Computed values

We ran r2SCAN on Y$_{2}$SbTe [P4/mmm, No. 123] and found that its bulk resistivity at room temperature is 23.8 uOhm cm.

We ran PBEsol on HfCuGaAl [Pmmm] and found that its bulk resistivity at room temperature is 13.3 uOhm cm.

When MgNbPd$_{6}$ [P4/mmm, No. 123] is calculated with PBEsol, the bulk resistivity at room temperature is 17.2 uOhm cm.

We ran PBEsol on CaNi$_{2}$Al [R$\bar{3}$m, No. 166] (keeping the CaNi$_{2}$Ga lattice) and found that its bulk resistivity at room temperature is 10.5 uOhm cm.

We ran PBEsol on SrAu$_{2}$Si$_{2}$ [I4/mmm, No. 139] (keeping the SrCu$_{2}$Si$_{2}$ lattice) and found that its bulk resistivity at room temperature is 8.1 uOhm cm.

We ran r2SCAN on HfNb2TiC4 [P2/m] and found that its bulk resistivity at room temperature is 23.1 uOhm cm.

When Zr3ON [R-3] is calculated with PBEsol, the bulk resistivity at room temperature is 67.6 uOhm cm.

When NbPdAl [P6$_{3}$/mmc, No. 194] (keeping the NbPdGa lattice) is calculated with r2SCAN, the bulk resistivity at room temperature is 49.5 uOhm cm.

When Ag$_{3}$Zn$_{5}$ [Cmmm, No. 65] is calculated with PBEsol, the bulk resistivity at room temperature is 5.7 uOhm cm.

When Hf$_{4}$CB$_{3}$ [Pm$\bar{3}$m, No. 221] is calculated with PBEsol, the bulk resistivity at room temperature is 8.0 uOhm cm.

We ran r2SCAN on Sc3Cu4Si2 [P-62m] and found that its bulk resistivity at room temperature is 20.7 uOhm cm.

When Ta$_{2}$Rh [I4/mcm, No. 140] is calculated with PBEsol, the bulk resistivity at room temperature is 56.4 uOhm cm.